Simulation summary

1. dissociation of adsorbed Ni(CO)₄ into adsorbed Ni(CO)₃ and CO on the Al/Ni-terminated NiAl(110) surface already bearing 6.4 CO per nm², slab cell with a surface area of 0.94 nm²: rev-vdW-DF2 (remark: this method missed its lab check on clean surfaces' barriers; the clean surface was searched harder than the layer; it binds differently on the clean surface; the clean surface's value is doubtful) ETS(covered) − ETS(clean), both relative to the gas phase 1.77 eV
2. MgZnSe₂ (space group P4̄m2), point defect Pt_Mg, atomically ordered alloy: DD-RSH-CAM Pt–Se nearest-neighbour bond length for charge -1 2.42 Å, off-center displacement of Pt (charge state -1) 0.79 Å, Pt–Se nearest-neighbour bond length for charge -2 2.39 Å, off-center displacement of Pt (charge state -2) 1.05 Å
3. bare θ-TaN(0001), ending in Ta, ordered monolayer of the amine C12H27N (R-NH2 → RNH2*, R = dodecyl): r2SCAN+rVV10 on rev-vdW-DF2 geometries (remark: not checked against measurements; the uncoated surface has a lower, rebuilt form; a small difference, which magnifies errors) ΔE_rxn per additional molecule for a coverage change from 3.84 to 4.48 nm⁻² (exothermic if negative) -1.7 eV, ΔE_rxn per additional molecule for a coverage change from 4.48 to 5.38 nm⁻² (exothermic if negative) -1.6 eV
4. lone Bi adatom on W-terminated WC(0001) with nothing else adsorbed: RPBE (remark: the same calculation in r2SCAN+rVV10 missed its lab check on metal adatoms) ΔE_ads from the free atom (negative = exothermic) -3.481 eV
5. Ta₂N (space group P3̄m1), freestanding 0.7 nm (011̄1) film, atomic layers: 9, termination: Ta on N (both faces), unrelaxed first interlayer spacing: 0.18 Å, temperature: 300 K, current direction: [21̄1̄0]: r2SCAN (remark: not checked against measurements) ballistic conductance per unit width 4.58 G₀/nm, ballistic conductance per unit area 0.506 ×10¹⁵ S/m², area-normalized ballistic conductance relative to bulk 0.720, conductivity ratio σ/σ_bulk assuming equal, constant relaxation times 0.513
6. amorphous Ga-Zn oxide (Ga:Zn = 2:1), O atom (bonded to 2 Ga and 1 Zn; 3.97 Å from the defect) at an O vacancy holding one H (charge -1; as H on metal; the missing O was bonded to 2 Ga and 1 Zn; nearest metals Ga at 1.7 Å, Zn at 2.0 Å, Ga at 2.5 Å, Zn at 3.0 Å and Ga at 3.1 Å): r2SCAN (remark: such values missed their lab check; a learned potential made the glass; metals trap two of the electrons) electric quadrupole coupling constant C_Q of the O-17 nucleus 6.23 MHz, EFG tensor asymmetry 0.27
7. amorphous SiOCN with 11% H (modelled as Si40O40N18C10H14), reaction Si-O + HBr → Si-Br + H-O of one molecule with one Si-O bond, at one 1.63 Å bond picked for a low transition state, with the attacked Si bonded to 4 O, and the leaving O to 2 Si at an angle of 156° to the bond: r2SCAN+rVV10 (remark: this method missed its lab check on reaction energies; the glass is a bond-switching model) ΔrG at 25 °C and gas partial pressures of 1 bar each 0.64 eV, ΔrG at 400 °C and gas partial pressures of 1 bar each 1.23 eV, ΔrG at 900 °C and gas partial pressures of 1 bar each 1.98 eV
8. Si2N2O (space group Cmc21), interstitial Zn, in the lowest form on its migration path: HSE06 (remark: not checked against measurements) lowest diagonal component of the elastic dipole tensor in its principal axes, for charge state +2 and a Fermi level at the valence band edge (positive if it swells the crystal) -13.5 eV, middle eigenvalue of the elastic dipole tensor, charge state +2, EF at the valence band maximum (positive for lattice expansion) -12.6 eV, P_max(q = +2, EF = E_VBM), largest eigenvalue of the elastic dipole tensor (positive = expansion) -10.6 eV
9. amorphous SiO₂ with 4.1 F atoms/nm², F atom (in CF2; bonded to C; one of 2 alike) of reacted CF2 (inserted into a surface Si-O bond), surface coverage 0.69 nm⁻²: r2SCAN ΔSCF on r2SCAN+rVV10 geometries (remark: not checked against measurements; one small patch, and a learned potential made the glass; the surface is metastable, as it has a lower form; other products may be lower) ΔBE(F 1s) vs. F bonded to C in CF₂(g) -2.63 eV, initial-state contribution to the F 1s core-level shift relative to F bonded to C in gas-phase CF₂ -1.13 eV, core-hole screening part of the F 1s CLS relative to F bonded to C in an isolated CF₂ molecule -1.50 eV
10. the reaction HCOOH* → CHOH* + O* on Ir(111) precovered with 3.9 CO per nm², 1.03 nm² cell: RPBE//rev-vdW-DF2 (remark: not checked against measurements) reaction energy at infinite separation of the adsorbed species 0.49 eV
11. Be on W's site in amorphous W50Si20N30, mean over sites: PBEsol on r2SCAN geometries (remark: not checked against measurements; a learned potential made the glass; sites were chosen for an easy hop of the host's atom) Em into a neighbouring V_W 0.61 eV
12. fluorinated monoclinic HfO2(-111), with 18.3 F per nm², C atom (bonded to H, O and 2 C) of intact adsorbed AlMe2(OiPr), coverage 0.76 per nm²: HSE06 ΔSCF on r2SCAN+rVV10 geometries (remark: its lab check passed, but had no case like this; the surface is metastable, as it has a lower form; a bond of the surface opens) BE(C 1s) relative to E_vac of the surface prior to adsorption (single-line experimental calibration) 293.96 eV
13. Si₂H₆* + I* → SiH₃SiH₂* + HI* on ScSi(010) (axes c < a < b) with mixed Sc/Si termination: optB88-vdW//rev-vdW-DF2 (remark: not checked against measurements) reaction energy at infinite separation of the adsorbed species 2.12 eV
14. bilayer PbBr₂ with CdI₂-type layers in parallel AbC AbC registry, stacking sequence read from the bottom up, capital letters denote anions: r2SCAN+rVV10 perpendicular distance between facing atomic planes of neighbouring layers 2.987 Å, rigid-layer shear mode frequency 12.9 1/cm, interlayer breathing mode frequency in the rigid-layer approximation 21.9 1/cm
15. amorphous Al2O3 on amorphous SiO2, Al atom (bonded to 3 O at 1.67 to 1.78 Å and 1 F at 1.76 Å; bonded to the added F; 1.2 Å into the amorphous Al2O3 from the interface) at an O vacancy with added 2 F (charge 0; 1.8 Å into the amorphous Al2O3 from the interface) in a stack: HSE06 ΔSCF (remark: atoms' shifts narrowly missed their lab check; one small model of the interface; includes a wider rearrangement of the stack; the frozen core made Al's shifts 12% off in test molecules) Al 2p XPS peak shift toward higher binding energy from the average position inside the amorphous Al₂O₃ before the defect is introduced 0.82 eV
16. theta-Al₂O₃, Mnᵢ migration, path: the lowest for long-range travel along one line, charge +2: r2SCAN (remark: the supercell may bias an open shell's anisotropy; not checked against measurements) lowest eigenvalue of the saddle-point elastic dipole tensor relative to the orientation-averaged ground state (positive for lattice expansion) -5.5 eV, ΔP2 (ΔP1 ≤ ΔP2 ≤ ΔP3), principal values of the saddle-point elastic dipole minus the orientation-averaged ground-state dipole, positive = expansive 1.7 eV, largest principal value of the saddle-point elastic dipole tensor relative to the orientationally averaged ground-state dipole tensor (positive for lattice expansion) 7.2 eV
17. the reaction Hf(NH2)F4* → Hf(HF)(NH)F3* on Hf/N-terminated HfN(100): optB88-vdW//rev-vdW-DF2 (remark: the same calculation in rev-vdW-DF2 missed its lab check) forward barrier Ea,fwd, referenced to the adsorbed reactant 2.50 eV
18. Te-site-doped ZnTe (F-43m) with 2.8×10²⁰ As atoms per cm³ (1.56% of that sublattice), neutral dopants in a periodic supercell, lattice constants fixed at the undoped r2SCAN+rVV10 values, without SOC: TASK on r2SCAN geometries (remark: not checked against measurements) VBM position above EF in the charged, jellium-compensated undoped cell with the same hole count 0.104 eV
19. wurtzite GaN (space group P6₃mc), (Mn_Ga + B_Ga) complex, charge -1, spin 5/2, about C1 symmetry, nucleus: Ga with 4 N at 1.91 to 1.96 Å, 3.17 Å from the atom with the most spin, mean of 2 alike: DD-PBE0 on HSE06 geometries e²qQ/h for ⁶⁹Ga -11.0 MHz, ∫(ρ↑ − ρ↓) dV over the atom's Voronoi cell 0.008 electrons
20. La_i in amorphous Ta₃N₅, charge state +3, averaged over cells: r2SCAN (remark: a learned potential made the glass) q_Bader(La) at the migration saddle 1.90 e, total magnetization at the diffusion saddle point 0.0 μB, distance from La to its nearest atom at the transition state of migration 2.29 Å, strain energy of the glass at the transition state of migration 6.71 eV
21. O interstitial in 1:1:2 (In:Ga:Zn) amorphous In-Ga-Zn oxide: DD-PBE0 (remark: a learned potential made the glass; not checked against measurements; it may sooner change its charge at some sites; a lower hop is often missed) standard deviation over sites of the lowest single-hop barrier (charge -2, the spare oxide ion moves on) 0.39 eV
22. Al8SbAs7 (space group F-43m), Ti on Al's site, an ordered alloy, on the 16e site with 4 As neighbours at a mean 2.48 Å: r2SCAN Ti–As nearest-neighbour bond length for charge +1 2.50 Å, off-center displacement of Ti (charge state +1) 0.04 Å, Ti–As nearest-neighbour bond length for charge 0 2.54 Å, off-center displacement of Ti (charge state 0) 0.03 Å, Ti–As nearest-neighbour bond length for charge -1 2.57 Å, off-center displacement of Ti (charge state -1) 0.01 Å
23. the aqueous oxidation of the Si-Si bond of Si(OH)3-Si(SiH3)3 (a cluster model of silicon) by H2O2, 3 further explicit waters, etchant at 1 mol/L, an alternative to the lowest path found, multistep oxidation: PBE0-D3(BJ)/SMD//B3LYP-D4 (remark: this method missed its lab check) free energy of activation ΔG_act (25 °C, max. rise from reactants or any prior minimum) 79.5 kJ mol⁻¹
24. clean InN(0001̄) 2x2, In adatom model, reaction N2H4(g) → N2H3* + H* (dissociative adsorption; N2H3 goes to the In adatom and H to the N rest atom) at an adatom and the nearest rest atom (bare In and bare N), in-plane supercell area 1.30 nm²: r2SCAN+rVV10 N-In bond length of the newly formed bond in the product 2.11 Å, H-N bond length of the newly formed bond in the product 1.02 Å